With PBEsol, we obtain for ScHfAl4 [F-43m] a compression modulus of 109 GPa. With r²SCAN, we obtain for YZnIn [Imm2] an enthalpy of formation of -0.6 eV per atom. Calculations on Ag12Sn2BiAs [I4/mmm] with PBEsol yield a mean density of states in a window of roughly ±0.4 eV centred on EF of 0.282 states/eV per atom. With PET-OMat-S (machine-learned potential), we obtain for MgCdZn2O4 [Cmmm] an average volume per atom of 11 Å³ per atom.